DFT (r2SCAN) predicts that CaPdCuGa in R3m, No. 160 has an electrons per atom (filled shells, Ga 4p) of 2.8 and a band centre from the Fermi level (filled shells, Ga 4p) of -2.72 eV.